Relaxed structures from a DFT study of these cases:
- a 3-atom Pd cluster on bare CoSi2(111), ending in a Si-Co-Si trilayer
- a 4-atom Pd cluster on bare CoSi2(111), ending in a Si-Co-Si trilayer
- a 5-atom Pd cluster on bare CoSi2(111), ending in a Si-Co-Si trilayer
- a 6-atom Pd cluster on bare CoSi2(111), ending in a Si-Co-Si trilayer

They can include metastable forms and reference structures, such as a clean host or a free molecule. Learned potentials proposed many of the starting structures, and made any amorphous part.

A slab (Co27PdSi54), relaxed in r2SCAN+rVV10 with the first 27 atoms held:
82
Lattice="11.2586 0 0 -5.6293 9.7502 0 0 0 26.1" pbc="T T F"
Si 0 0 2
Si 3.753 0 2
Si 7.506 0 2
Si -1.876 3.25 2
Si 1.876 3.25 2
Si 5.629 3.25 2
Si -3.753 6.5 2
Si 0 6.5 2
Si 3.753 6.5 2
Co 0 2.167 2.766
Co 3.753 2.167 2.766
Co 7.506 2.167 2.766
Co -1.876 5.417 2.766
Co 1.876 5.417 2.766
Co 5.629 5.417 2.766
Co -3.753 8.667 2.766
Co 0 8.667 2.766
Co 3.753 8.667 2.766
Si 1.876 1.083 3.532
Si 5.629 1.083 3.532
Si 9.382 1.083 3.532
Si 0 4.333 3.532
Si 3.753 4.333 3.532
Si 7.506 4.333 3.532
Si -1.876 7.584 3.532
Si 1.876 7.584 3.532
Si 5.629 7.584 3.532
Si -0.004 2.168 5.037
Si 3.756 2.169 5.037
Si 7.506 2.159 5.038
Si -1.87 5.42 5.038
Si 1.876 5.416 5.026
Si 5.623 5.421 5.038
Si -3.753 8.662 5.037
Si 0 8.667 5.027
Si 3.753 8.667 5.026
Co 1.877 1.083 5.844
Co 7.506 4.333 5.838
Co 1.876 7.583 5.826
Co 5.627 1.075 5.858
Co 9.384 1.075 5.858
Co 0.008 4.335 5.858
Co 3.745 4.336 5.859
Co -1.87 7.589 5.858
Co 5.623 7.589 5.859
Si -1.876 3.249 6.642
Si 5.629 3.249 6.642
Si -3.753 6.501 6.642
Si 0.002 0.001 6.675
Si 3.751 0.001 6.675
Si 7.506 0.005 6.68
Si 1.877 3.247 6.675
Si -0.005 6.497 6.68
Si 3.758 6.497 6.68
Si 1.876 7.583 8.05
Si 1.876 1.083 8.133
Si 7.505 4.333 8.133
Si 5.641 1.065 8.159
Si 9.37 1.065 8.159
Si 0.009 4.352 8.159
Si 3.743 4.353 8.159
Si -1.855 7.582 8.159
Si 5.608 7.582 8.159
Co -1.874 3.248 8.923
Co 5.626 3.248 8.923
Co -3.753 6.504 8.923
Co 0.013 0.008 8.975
Co 3.739 0.008 8.975
Co 1.876 3.235 8.975
Co 0.029 6.517 8.992
Co 3.723 6.517 8.992
Co 1.876 9.716 8.992
Si -0.009 2.172 9.605
Si 3.762 2.172 9.604
Si 7.505 2.171 9.589
Si -1.881 5.414 9.589
Si 5.633 5.415 9.59
Si -3.753 8.656 9.605
Si 1.876 5.305 9.767
Si -0.096 8.722 9.766
Si 3.849 8.722 9.767
Pd 1.876 7.583 10.541

A slab (Co27PdSi54), relaxed in RPBE with the first 27 atoms held:
82
Lattice="11.2586 0 0 -5.6293 9.7502 0 0 0 26.1" pbc="T T F"
Si 0 0 2
Si 3.753 0 2
Si 7.506 0 2
Si -1.876 3.25 2
Si 1.876 3.25 2
Si 5.629 3.25 2
Si -3.753 6.5 2
Si 0 6.5 2
Si 3.753 6.5 2
Co 0 2.167 2.766
Co 3.753 2.167 2.766
Co 7.506 2.167 2.766
Co -1.876 5.417 2.766
Co 1.876 5.417 2.766
Co 5.629 5.417 2.766
Co -3.753 8.667 2.766
Co 0 8.667 2.766
Co 3.753 8.667 2.766
Si 1.876 1.083 3.532
Si 5.629 1.083 3.532
Si 9.382 1.083 3.532
Si 0 4.333 3.532
Si 3.753 4.333 3.532
Si 7.506 4.333 3.532
Si -1.876 7.584 3.532
Si 1.876 7.584 3.532
Si 5.629 7.584 3.532
Si -0.004 2.169 5.068
Si 3.756 2.169 5.068
Si 7.506 2.161 5.068
Si -1.872 5.419 5.068
Si 1.876 5.416 5.056
Si 5.624 5.419 5.067
Si -3.753 8.662 5.068
Si 0 8.667 5.056
Si 3.753 8.667 5.056
Co 1.876 1.083 5.918
Co 5.627 1.074 5.932
Co 9.384 1.074 5.932
Co 0.009 4.336 5.932
Co 3.744 4.336 5.932
Co 7.506 4.333 5.909
Co -1.869 7.59 5.932
Co 1.876 7.583 5.899
Co 5.622 7.59 5.932
Si 0.003 0.002 6.798
Si 3.75 0.002 6.798
Si 7.506 0.005 6.793
Si -1.875 3.249 6.77
Si 1.876 3.247 6.798
Si 5.628 3.249 6.77
Si -3.753 6.502 6.771
Si -0.004 6.497 6.793
Si 3.757 6.498 6.793
Si 1.876 7.583 8.176
Si 1.876 1.083 8.255
Si 5.642 1.068 8.281
Si 9.369 1.068 8.281
Si 7.506 4.333 8.25
Si 0.007 4.352 8.281
Si 3.746 4.352 8.281
Si -1.857 7.58 8.281
Si 5.61 7.58 8.281
Co 0.014 0.008 9.147
Co 3.739 0.008 9.147
Co -1.873 3.248 9.102
Co 1.876 3.234 9.147
Co 5.625 3.248 9.102
Co -3.753 6.505 9.102
Co 0.035 6.52 9.159
Co 3.717 6.52 9.159
Co 1.876 9.709 9.159
Si -0.01 2.173 9.83
Si 3.763 2.173 9.83
Si 7.506 2.172 9.806
Si -1.881 5.414 9.806
Si 5.634 5.414 9.806
Si -3.753 8.655 9.83
Si 1.876 5.301 9.977
Si -0.1 8.725 9.977
Si 3.853 8.725 9.978
Pd 1.876 7.583 10.807

A slab (Co27Pd3Si54), relaxed in r2SCAN+rVV10 with the first 27 atoms held:
84
Lattice="11.2586 0 0 -5.6293 9.7502 0 0 0 26.1" pbc="T T F"
Si 0 0 2
Si 3.753 0 2
Si 7.506 0 2
Si -1.876 3.25 2
Si 1.876 3.25 2
Si 5.629 3.25 2
Si -3.753 6.5 2
Si 0 6.5 2
Si 3.753 6.5 2
Co 0 2.167 2.766
Co 3.753 2.167 2.766
Co 7.506 2.167 2.766
Co -1.876 5.417 2.766
Co 1.876 5.417 2.766
Co 5.629 5.417 2.766
Co -3.753 8.667 2.766
Co 0 8.667 2.766
Co 3.753 8.667 2.766
Si 1.876 1.083 3.532
Si 5.629 1.083 3.532
Si 9.382 1.083 3.532
Si 0 4.333 3.532
Si 3.753 4.333 3.532
Si 7.506 4.333 3.532
Si -1.876 7.584 3.532
Si 1.876 7.584 3.532
Si 5.629 7.584 3.532
Si -0.005 2.179 5.035
Si 3.754 2.171 5.042
Si 7.506 2.169 5.021
Si -1.873 5.416 5.036
Si 5.627 5.42 5.034
Si -3.76 8.669 5.043
Si -0.004 8.678 5.042
Si 3.748 8.671 5.035
Si 1.867 5.421 5.056
Co 1.864 1.097 5.836
Co 9.374 1.094 5.824
Co 7.502 4.329 5.825
Co -1.877 7.579 5.836
Co 5.614 7.583 5.848
Co 5.639 1.099 5.86
Co -0.016 4.332 5.882
Co 3.758 4.336 5.857
Co 1.871 7.601 5.856
Si -0.003 0.003 6.635
Si 3.74 0.004 6.598
Si 1.87 3.258 6.644
Si -3.762 6.515 6.631
Si -0.004 6.504 6.641
Si 7.5 0.013 6.666
Si 5.625 3.252 6.669
Si 9.373 3.253 6.668
Si 3.74 6.505 6.653
Si 9.397 1.098 8.041
Si 7.517 4.362 8.04
Si 1.858 1.084 8.128
Si 5.637 1.099 8.149
Si -1.897 7.583 8.13
Si 5.628 7.593 8.144
Si -0.056 4.313 8.192
Si 3.776 4.331 8.15
Si 1.873 7.625 8.152
Co 3.746 0.008 8.872
Co 11.23 0.019 8.94
Co 1.887 3.271 8.939
Co 0.011 6.516 8.936
Co 7.497 6.484 8.936
Co 7.535 0.053 9.004
Co 9.292 3.211 9.017
Co 5.68 3.267 9.005
Co 3.723 6.497 8.954
Si -3.755 8.677 9.538
Si 3.753 2.161 9.552
Si 1.862 5.425 9.563
Si -0.015 8.69 9.55
Si 0.104 2.196 9.676
Si -1.811 5.508 9.672
Si 5.548 5.503 9.666
Si 3.774 8.577 9.664
Si 7.145 1.969 10.107
Pd 9.437 1.073 10.547
Pd 7.51 4.406 10.545
Pd 7.855 2.382 12.187

A slab (Co27Pd3Si54), relaxed in r2SCAN+rVV10 with the first 27 atoms held:
84
Lattice="11.2586 0 0 -5.6293 9.7502 0 0 0 26.1" pbc="T T F"
Si 0 0 2
Si 3.753 0 2
Si 7.506 0 2
Si -1.876 3.25 2
Si 1.876 3.25 2
Si 5.629 3.25 2
Si -3.753 6.5 2
Si 0 6.5 2
Si 3.753 6.5 2
Co 0 2.167 2.766
Co 3.753 2.167 2.766
Co 7.506 2.167 2.766
Co -1.876 5.417 2.766
Co 1.876 5.417 2.766
Co 5.629 5.417 2.766
Co -3.753 8.667 2.766
Co 0 8.667 2.766
Co 3.753 8.667 2.766
Si 1.876 1.083 3.532
Si 5.629 1.083 3.532
Si 9.382 1.083 3.532
Si 0 4.333 3.532
Si 3.753 4.333 3.532
Si 7.506 4.333 3.532
Si -1.876 7.584 3.532
Si 1.876 7.584 3.532
Si 5.629 7.584 3.532
Si -0.003 2.161 5.034
Si 3.759 2.159 5.041
Si 7.509 2.169 5.043
Si -1.896 5.434 5.022
Si 1.872 5.43 5.039
Si 5.66 5.436 5.037
Si -3.764 8.656 5.022
Si -0.001 8.666 5.037
Si 3.764 8.66 5.041
Co 1.871 1.054 5.844
Co -0.034 4.345 5.823
Co 3.782 4.354 5.819
Co -1.894 7.591 5.83
Co 5.633 1.078 5.868
Co 9.388 1.076 5.854
Co 7.519 4.34 5.875
Co 1.881 7.59 5.866
Co 5.64 7.586 5.885
Si 1.879 3.256 6.525
Si 5.636 3.25 6.648
Si 3.756 0.008 6.678
Si 9.381 3.24 6.667
Si -0.003 6.51 6.652
Si 3.755 6.504 6.668
Si 7.503 6.493 6.705
Si -5.628 9.747 6.7
Si 1.88 9.749 6.686
Si 1.892 1.061 8.144
Si 9.392 1.065 8.145
Si 3.781 4.342 8.11
Si -0.026 4.361 8.104
Si -1.881 7.605 8.056
Si 5.616 1.07 8.175
Si 7.517 4.33 8.181
Si 1.854 7.577 8.172
Si 5.644 7.581 8.195
Co 1.881 3.284 8.733
Co 5.616 3.243 8.946
Co -0.049 6.532 8.949
Co 0.002 0.024 9.02
Co 7.53 0.003 8.987
Co -1.846 3.21 8.977
Co -3.707 6.5 9.029
Co 3.726 6.484 8.973
Co -1.88 9.729 9.005
Si 7.502 2.175 9.598
Si 5.625 5.415 9.606
Si 3.77 8.653 9.624
Si 0.08 2.202 9.686
Si 3.695 2.194 9.651
Si 1.878 5.366 9.699
Si 0.082 8.755 9.741
Si -1.885 5.273 9.797
Si -3.816 8.713 9.756
Pd -1.817 7.568 10.581
Pd 1.786 3.22 11.157
Pd 0.035 5.402 11.228

A slab (Co27Pd3Si54), relaxed in r2SCAN+rVV10 with the first 27 atoms held:
84
Lattice="11.2586 0 0 -5.6293 9.7502 0 0 0 26.1" pbc="T T F"
Si 0 0 2
Si 3.753 0 2
Si 7.506 0 2
Si -1.876 3.25 2
Si 1.876 3.25 2
Si 5.629 3.25 2
Si -3.753 6.5 2
Si 0 6.5 2
Si 3.753 6.5 2
Co 0 2.167 2.766
Co 3.753 2.167 2.766
Co 7.506 2.167 2.766
Co -1.876 5.417 2.766
Co 1.876 5.417 2.766
Co 5.629 5.417 2.766
Co -3.753 8.667 2.766
Co 0 8.667 2.766
Co 3.753 8.667 2.766
Si 1.876 1.083 3.532
Si 5.629 1.083 3.532
Si 9.382 1.083 3.532
Si 0 4.333 3.532
Si 3.753 4.333 3.532
Si 7.506 4.333 3.532
Si -1.876 7.584 3.532
Si 1.876 7.584 3.532
Si 5.629 7.584 3.532
Si 0.001 2.16 5.028
Si 3.754 2.165 5.018
Si 7.506 2.16 5.028
Si -1.875 5.418 5.038
Si 1.882 5.41 5.038
Si 5.626 5.41 5.038
Si -3.748 8.664 5.029
Si -0.003 8.664 5.029
Si 3.754 8.669 5.037
Co 1.884 1.081 5.833
Co 5.624 1.081 5.833
Co 7.507 4.326 5.85
Co 1.872 7.582 5.848
Co 5.636 7.582 5.848
Co 9.384 1.09 5.859
Co 0.003 4.326 5.85
Co 3.755 4.316 5.871
Co -1.875 7.583 5.87
Si 3.755 6.501 6.636
Si 1.874 3.248 6.675
Si 5.636 3.247 6.675
Si -1.874 3.251 6.671
Si 0.004 6.496 6.658
Si 7.506 6.496 6.658
Si -1.875 9.74 6.676
Si 1.884 9.746 6.662
Si 5.625 9.746 6.661
Si 1.883 1.06 8.061
Si 5.625 1.06 8.061
Si -0.004 4.325 8.137
Si 7.513 4.325 8.136
Si 1.878 7.593 8.145
Si 5.631 7.593 8.144
Si 9.383 1.073 8.158
Si 3.755 4.314 8.163
Si -1.875 7.604 8.172
Co 0.004 6.483 8.949
Co 3.754 6.487 8.918
Co 7.505 6.483 8.948
Co 0.024 0.009 8.964
Co 3.754 0.039 9.007
Co 7.485 0.009 8.965
Co 1.835 3.219 8.984
Co 5.673 3.219 8.984
Co -1.875 3.26 8.976
Si -1.875 5.418 9.587
Si 1.883 5.418 9.585
Si 5.626 5.418 9.585
Si 3.754 8.657 9.572
Si -0.106 2.191 9.725
Si 7.613 2.191 9.726
Si 3.755 2.296 9.679
Si -3.767 8.563 9.704
Si 0.016 8.563 9.704
Pd 1.822 1.051 10.583
Pd 5.686 1.051 10.583
Pd 3.754 2.373 11.899

A slab (Co27Pd3Si54), relaxed in r2SCAN+rVV10 with the first 27 atoms held:
84
Lattice="11.2586 0 0 -5.6293 9.7502 0 0 0 26.1" pbc="T T F"
Si 0 0 2
Si 3.753 0 2
Si 7.506 0 2
Si -1.876 3.25 2
Si 1.876 3.25 2
Si 5.629 3.25 2
Si -3.753 6.5 2
Si 0 6.5 2
Si 3.753 6.5 2
Co 0 2.167 2.766
Co 3.753 2.167 2.766
Co 7.506 2.167 2.766
Co -1.876 5.417 2.766
Co 1.876 5.417 2.766
Co 5.629 5.417 2.766
Co -3.753 8.667 2.766
Co 0 8.667 2.766
Co 3.753 8.667 2.766
Si 1.876 1.083 3.532
Si 5.629 1.083 3.532
Si 9.382 1.083 3.532
Si 0 4.333 3.532
Si 3.753 4.333 3.532
Si 7.506 4.333 3.532
Si -1.876 7.584 3.532
Si 1.876 7.584 3.532
Si 5.629 7.584 3.532
Si 0.001 2.174 5.029
Si 3.763 2.167 5.036
Si 7.511 2.17 5.016
Si -1.869 5.413 5.028
Si 1.877 5.416 5.045
Si 5.635 5.42 5.026
Si -3.754 8.665 5.036
Si 0.007 8.675 5.036
Si 3.759 8.67 5.026
Co 1.875 1.093 5.843
Co 9.38 1.09 5.833
Co 7.511 4.328 5.832
Co -1.867 7.577 5.844
Co 5.649 1.094 5.872
Co -0.003 4.331 5.885
Co 3.766 4.332 5.857
Co 1.882 7.594 5.858
Co 5.622 7.578 5.854
Si -1.878 9.748 6.622
Si 7.512 0.006 6.69
Si -1.873 3.251 6.688
Si 1.882 3.253 6.665
Si 5.639 3.251 6.689
Si -3.749 6.509 6.655
Si 0.005 6.502 6.665
Si 3.751 6.498 6.68
Si -5.619 9.747 6.655
Si 1.872 1.079 8.137
Si 9.41 1.095 8.056
Si 3.779 4.332 8.15
Si 7.53 4.349 8.056
Si -1.881 7.58 8.136
Si 1.889 7.605 8.15
Si 5.655 1.097 8.165
Si -0.036 4.311 8.194
Si 5.641 7.589 8.152
Co 3.765 0.006 8.895
Co 7.555 0.022 9.014
Co 11.247 0.014 8.956
Co 9.321 3.214 9.031
Co 1.898 3.264 8.955
Co 5.674 3.28 9.014
Co 0.024 6.51 8.956
Co 3.741 6.492 8.979
Co 7.513 6.481 8.957
Si 3.767 2.159 9.577
Si 1.884 5.42 9.591
Si -3.739 8.674 9.563
Si 0.001 8.681 9.577
Si 0.118 2.195 9.7
Si -1.792 5.504 9.701
Si 5.562 5.503 9.701
Si 3.795 8.563 9.702
Si 7.212 1.996 10.016
Pd 9.453 1.062 10.56
Pd 7.524 4.404 10.56
Pd 7.778 2.322 12.155

A slab (Co27Pd3Si54), relaxed in RPBE with the first 27 atoms held:
84
Lattice="11.2586 0 0 -5.6293 9.7502 0 0 0 26.1" pbc="T T F"
Si 0 0 2
Si 3.753 0 2
Si 7.506 0 2
Si -1.876 3.25 2
Si 1.876 3.25 2
Si 5.629 3.25 2
Si -3.753 6.5 2
Si 0 6.5 2
Si 3.753 6.5 2
Co 0 2.167 2.766
Co 3.753 2.167 2.766
Co 7.506 2.167 2.766
Co -1.876 5.417 2.766
Co 1.876 5.417 2.766
Co 5.629 5.417 2.766
Co -3.753 8.667 2.766
Co 0 8.667 2.766
Co 3.753 8.667 2.766
Si 1.876 1.083 3.532
Si 5.629 1.083 3.532
Si 9.382 1.083 3.532
Si 0 4.333 3.532
Si 3.753 4.333 3.532
Si 7.506 4.333 3.532
Si -1.876 7.584 3.532
Si 1.876 7.584 3.532
Si 5.629 7.584 3.532
Si -1.898 5.431 5.049
Si -3.767 8.653 5.05
Si -0.003 2.163 5.066
Si 3.756 2.163 5.07
Si 7.506 2.168 5.071
Si 1.872 5.424 5.068
Si 5.658 5.433 5.061
Si -0.001 8.665 5.064
Si 3.762 8.655 5.07
Co 1.87 1.052 5.915
Co 5.634 1.076 5.939
Co 9.384 1.073 5.923
Co -0.038 4.347 5.9
Co 7.518 4.336 5.95
Co 3.783 4.356 5.889
Co -1.892 7.591 5.898
Co 1.877 7.588 5.941
Co 5.638 7.583 5.969
Si 1.878 3.258 6.65
Si 3.756 0.008 6.788
Si 5.637 3.247 6.776
Si 9.382 3.235 6.795
Si -0.005 6.51 6.771
Si 3.75 6.506 6.798
Si 7.505 6.489 6.82
Si 1.878 9.747 6.811
Si 5.628 9.748 6.819
Si 3.783 4.34 8.216
Si -0.029 4.367 8.232
Si -1.883 7.605 8.172
Si 1.887 1.063 8.259
Si 5.619 1.07 8.29
Si 9.383 1.066 8.254
Si 7.517 4.325 8.303
Si 1.85 7.576 8.292
Si 5.642 7.577 8.328
Co 1.878 3.282 8.892
Co 5.612 3.24 9.122
Co -0.063 6.542 9.123
Co -0.008 0.036 9.188
Co 7.532 0.002 9.161
Co -1.845 3.205 9.151
Co -3.688 6.497 9.197
Co 3.715 6.477 9.153
Co -1.883 9.723 9.162
Si 3.699 2.188 9.845
Si 7.498 2.179 9.823
Si 5.628 5.416 9.813
Si 3.77 8.645 9.845
Si 0.081 2.211 9.913
Si 1.869 5.36 9.915
Si 0.079 8.763 9.948
Si -1.869 5.258 10.041
Si -3.829 8.717 9.95
Pd -1.836 7.588 10.853
Pd 1.836 3.204 11.394
Pd 0.061 5.477 11.517

A slab (Co27Pd4Si54), relaxed in r2SCAN+rVV10 with the first 27 atoms held:
85
Lattice="11.2586 0 0 -5.6293 9.7502 0 0 0 26.1" pbc="T T F"
Si 0 0 2
Si 3.753 0 2
Si 7.506 0 2
Si -1.876 3.25 2
Si 1.876 3.25 2
Si 5.629 3.25 2
Si -3.753 6.5 2
Si 0 6.5 2
Si 3.753 6.5 2
Co 0 2.167 2.766
Co 3.753 2.167 2.766
Co 7.506 2.167 2.766
Co -1.876 5.417 2.766
Co 1.876 5.417 2.766
Co 5.629 5.417 2.766
Co -3.753 8.667 2.766
Co 0 8.667 2.766
Co 3.753 8.667 2.766
Si 1.876 1.083 3.532
Si 5.629 1.083 3.532
Si 9.382 1.083 3.532
Si 0 4.333 3.532
Si 3.753 4.333 3.532
Si 7.506 4.333 3.532
Si -1.876 7.584 3.532
Si 1.876 7.584 3.532
Si 5.629 7.584 3.532
Si 0.003 2.176 5.04
Si 3.776 2.165 5.024
Si 7.476 2.18 5.034
Si -1.874 5.417 5.041
Si 1.88 5.418 5.027
Si 5.623 5.394 5.024
Si -3.741 8.662 5.035
Si -0.004 8.68 5.031
Si 3.747 8.66 5.028
Co 1.908 1.094 5.842
Co 9.352 1.094 5.821
Co 3.751 4.319 5.839
Co 1.869 7.589 5.835
Co 5.632 7.551 5.828
Co 5.626 1.081 5.887
Co 0.014 4.339 5.879
Co 7.496 4.341 5.864
Co -1.866 7.586 5.872
Si 11.252 0.001 6.519
Si -1.879 3.255 6.63
Si 7.506 0.005 6.683
Si 1.878 3.248 6.69
Si 5.637 3.248 6.695
Si -3.748 6.503 6.661
Si 0 6.498 6.698
Si 3.748 6.492 6.652
Si -1.871 9.749 6.708
Si 1.906 1.111 8.134
Si 9.358 1.101 8.105
Si 3.752 4.343 8.07
Si 5.605 7.543 8.109
Si 1.883 7.578 8.058
Si 5.642 1.077 8.193
Si 0.027 4.341 8.178
Si 7.51 4.344 8.161
Si -1.842 7.596 8.171
Co 5.619 9.744 8.721
Co -1.855 3.248 8.919
Co 1.906 3.246 9.026
Co 5.621 3.271 9.008
Co 0.033 6.534 9.028
Co 3.716 6.478 8.96
Co -3.742 6.551 8.965
Co -1.896 9.745 9.033
Co 1.92 9.721 9.013
Si 0.004 2.111 9.626
Si 7.523 2.173 9.586
Si -1.874 5.415 9.573
Si 3.773 2.098 9.723
Si 5.756 5.44 9.73
Si -3.804 8.719 9.665
Si -0.042 8.732 9.724
Si 3.897 8.809 9.817
Si 1.661 5.281 9.907
Pd 3.759 4.391 10.591
Pd 1.963 7.556 10.568
Pd 0.126 0.015 11.168
Pd 4.806 7.066 11.201

A slab (Co27Pd4Si54), relaxed in r2SCAN+rVV10 with the first 27 atoms held:
85
Lattice="11.2586 0 0 -5.6293 9.7502 0 0 0 26.1" pbc="T T F"
Si 0 0 2
Si 3.753 0 2
Si 7.506 0 2
Si -1.876 3.25 2
Si 1.876 3.25 2
Si 5.629 3.25 2
Si -3.753 6.5 2
Si 0 6.5 2
Si 3.753 6.5 2
Co 0 2.167 2.766
Co 3.753 2.167 2.766
Co 7.506 2.167 2.766
Co -1.876 5.417 2.766
Co 1.876 5.417 2.766
Co 5.629 5.417 2.766
Co -3.753 8.667 2.766
Co 0 8.667 2.766
Co 3.753 8.667 2.766
Si 1.876 1.083 3.532
Si 5.629 1.083 3.532
Si 9.382 1.083 3.532
Si 0 4.333 3.532
Si 3.753 4.333 3.532
Si 7.506 4.333 3.532
Si -1.876 7.584 3.532
Si 1.876 7.584 3.532
Si 5.629 7.584 3.532
Si 0 2.166 5.039
Si 3.754 2.171 5.031
Si 7.506 2.172 5.031
Si -1.881 5.414 5.031
Si 1.882 5.414 5.031
Si 5.63 5.416 5.015
Si -3.757 8.664 5.031
Si 0.001 8.666 5.044
Si 3.758 8.664 5.031
Co 3.765 4.339 5.846
Co 7.496 4.339 5.846
Co 5.631 7.571 5.846
Co 1.885 1.078 5.85
Co 5.63 1.091 5.86
Co 9.376 1.079 5.851
Co 0.001 4.341 5.851
Co -1.883 7.578 5.86
Co 1.885 7.578 5.86
Si 0.001 0.005 6.652
Si -1.871 3.247 6.653
Si 1.873 3.247 6.652
Si 5.63 3.244 6.688
Si -3.747 6.502 6.688
Si 0.001 6.503 6.658
Si 3.75 6.502 6.687
Si -1.872 9.748 6.658
Si 1.875 9.747 6.658
Si 1.869 1.088 8.146
Si 9.392 1.088 8.146
Si 0.001 4.322 8.146
Si 3.76 4.337 8.081
Si 7.5 4.337 8.081
Si 5.63 7.575 8.081
Si 5.63 1.097 8.154
Si -1.888 7.576 8.154
Si 1.89 7.575 8.155
Co 1.896 3.26 8.95
Co 5.63 9.727 8.95
Co 5.63 3.256 9.023
Co 9.364 3.26 8.95
Co 0.001 6.51 8.953
Co 3.76 6.496 9.021
Co 7.501 6.496 9.023
Co -1.867 9.745 8.953
Co 1.868 9.744 8.953
Si 0.001 2.166 9.565
Si 0.001 8.666 9.56
Si 3.726 2.063 9.693
Si 7.534 2.063 9.693
Si -1.773 5.444 9.693
Si 1.774 5.444 9.693
Si 5.63 5.416 9.717
Si -3.677 8.742 9.693
Si 3.678 8.741 9.693
Pd 3.658 4.277 10.605
Pd 7.602 4.277 10.605
Pd 5.63 7.694 10.605
Pd 5.63 5.416 12.004

A slab (Co27Pd4Si54), relaxed in r2SCAN+rVV10 with the first 27 atoms held:
85
Lattice="11.2586 0 0 -5.6293 9.7502 0 0 0 26.1" pbc="T T F"
Si 0 0 2
Si 3.753 0 2
Si 7.506 0 2
Si -1.876 3.25 2
Si 1.876 3.25 2
Si 5.629 3.25 2
Si -3.753 6.5 2
Si 0 6.5 2
Si 3.753 6.5 2
Co 0 2.167 2.766
Co 3.753 2.167 2.766
Co 7.506 2.167 2.766
Co -1.876 5.417 2.766
Co 1.876 5.417 2.766
Co 5.629 5.417 2.766
Co -3.753 8.667 2.766
Co 0 8.667 2.766
Co 3.753 8.667 2.766
Si 1.876 1.083 3.532
Si 5.629 1.083 3.532
Si 9.382 1.083 3.532
Si 0 4.333 3.532
Si 3.753 4.333 3.532
Si 7.506 4.333 3.532
Si -1.876 7.584 3.532
Si 1.876 7.584 3.532
Si 5.629 7.584 3.532
Si 0.032 2.148 5.023
Si 3.721 2.148 5.023
Si 7.506 2.18 5.038
Si -1.887 5.41 5.038
Si 1.876 5.357 5.04
Si 5.64 5.41 5.038
Si -3.753 8.703 5.024
Si -0.051 8.696 5.04
Si 3.804 8.697 5.04
Co 1.877 7.583 5.738
Co 1.876 1.083 5.888
Co 5.593 1.119 5.864
Co 9.418 1.12 5.865
Co -0.014 4.283 5.865
Co 3.766 4.283 5.865
Co 7.506 4.334 5.867
Co -1.926 7.597 5.864
Co 5.679 7.597 5.865
Si 7.506 0.01 6.488
Si -0.009 6.495 6.489
Si 3.762 6.495 6.489
Si 0.012 0.007 6.697
Si 3.741 0.006 6.696
Si 1.876 3.236 6.697
Si 5.647 3.26 6.732
Si 9.364 3.26 6.733
Si 7.506 6.48 6.732
Si 1.877 7.583 8.012
Si 7.505 4.334 8.12
Si 1.876 1.083 8.203
Si 5.624 1.137 8.175
Si 9.387 1.138 8.175
Si -0.046 4.3 8.176
Si 3.798 4.3 8.175
Si -1.925 7.561 8.175
Si 5.679 7.56 8.175
Co 0.027 6.513 8.701
Co 3.728 6.513 8.701
Co 1.877 9.72 8.699
Co 1.876 3.289 8.998
Co -1.843 9.731 8.997
Co 5.595 9.73 8.997
Co 5.714 3.296 9.099
Co 9.297 3.298 9.1
Co 7.507 6.405 9.099
Si -0.028 2.182 9.661
Si 3.78 2.182 9.661
Si 1.877 5.495 9.704
Si -3.753 8.636 9.66
Si 0.067 8.628 9.699
Si 3.685 8.627 9.699
Si 7.505 1.938 9.784
Si -1.681 5.53 9.783
Si 5.436 5.528 9.78
Pd 0.352 6.706 11.175
Pd 3.399 6.706 11.175
Pd 1.875 9.343 11.173
Pd 1.876 7.586 13.113

A slab (Co27Pd4Si54), relaxed in r2SCAN+rVV10 with the first 27 atoms held:
85
Lattice="11.2586 0 0 -5.6293 9.7502 0 0 0 26.1" pbc="T T F"
Si 0 0 2
Si 3.753 0 2
Si 7.506 0 2
Si -1.876 3.25 2
Si 1.876 3.25 2
Si 5.629 3.25 2
Si -3.753 6.5 2
Si 0 6.5 2
Si 3.753 6.5 2
Co 0 2.167 2.766
Co 3.753 2.167 2.766
Co 7.506 2.167 2.766
Co -1.876 5.417 2.766
Co 1.876 5.417 2.766
Co 5.629 5.417 2.766
Co -3.753 8.667 2.766
Co 0 8.667 2.766
Co 3.753 8.667 2.766
Si 1.876 1.083 3.532
Si 5.629 1.083 3.532
Si 9.382 1.083 3.532
Si 0 4.333 3.532
Si 3.753 4.333 3.532
Si 7.506 4.333 3.532
Si -1.876 7.584 3.532
Si 1.876 7.584 3.532
Si 5.629 7.584 3.532
Si 0.044 2.191 5.035
Si 3.754 2.203 5.026
Si 7.458 2.192 5.037
Si -1.875 5.432 5.042
Si 1.909 5.401 5.024
Si 5.598 5.4 5.024
Si 3.752 8.612 5.037
Si -3.74 8.661 5.041
Si -0.009 8.662 5.042
Co 9.379 1.08 5.739
Co 1.923 1.101 5.857
Co 5.584 1.101 5.859
Co 3.754 4.336 5.891
Co 0.039 4.364 5.856
Co 7.469 4.367 5.856
Co 1.868 7.536 5.858
Co 5.641 7.535 5.856
Co -1.874 7.585 5.879
Si -1.877 3.257 6.482
Si -5.622 9.744 6.488
Si 1.868 9.744 6.508
Si 1.889 3.257 6.697
Si 5.621 3.257 6.697
Si -3.736 6.51 6.721
Si -0.011 6.508 6.722
Si 3.755 6.492 6.699
Si -1.875 9.736 6.722
Si 9.37 1.076 8.013
Si 1.923 1.074 8.162
Si 5.589 1.069 8.166
Si 3.755 4.336 8.204
Si 0.016 4.38 8.161
Si 7.501 4.38 8.163
Si -1.871 7.588 8.156
Si 1.844 7.558 8.164
Si 5.667 7.561 8.161
Co 7.521 0.011 8.729
Co 11.233 0.026 8.697
Co 9.389 3.218 8.69
Co 1.841 3.231 9.005
Co 5.671 3.233 9.003
Co 3.757 6.548 9.005
Co -3.697 6.533 9.068
Co -0.051 6.526 9.068
Co -1.88 9.695 9.068
Si -0.062 2.134 9.738
Si 7.582 2.136 9.714
Si 3.755 2.16 9.654
Si -1.872 5.226 9.747
Si 1.872 5.425 9.654
Si 5.639 5.426 9.651
Si -3.917 8.768 9.746
Si 0.147 8.752 9.734
Si 3.763 8.752 9.715
Pd 7.907 0.235 11.189
Pd 11.005 0.157 11.164
Pd 9.388 2.966 11.159
Pd 9.501 1.167 13.044
